{"formula": "RbHfON", "sg": "R3m", "xc": "r2SCAN+rVV10", "shear modulus [GPa]": 74, "Young's modulus of elasticity [GPa]": 184}
{"formula": "K2(NO2)(NO3)", "sg": "Pmc2_1, orthorhombic", "xc": "DFT-r2SCAN", "shear modulus [GPa]": 6, "Young's modulus of elasticity [GPa]": 17}
{"formula": "AlSiCN", "sg": "Pmm2", "xc": "DFT-r2SCAN", "shear modulus [GPa]": 162, "Young's modulus of elasticity [GPa]": 390}
{"formula": "PbHg6Al8Te20", "sg": "P1, triclinic", "xc": "r2SCAN+rVV10", "shear modulus [GPa]": 17, "Young's modulus of elasticity [GPa]": 43}